First-principles data

formula & space group & case & method & surface energy [J m-2] \\
\hline
Ni₇Pd & Fm3̄m, cubic & (111) face & r²SCAN & 1.93 \\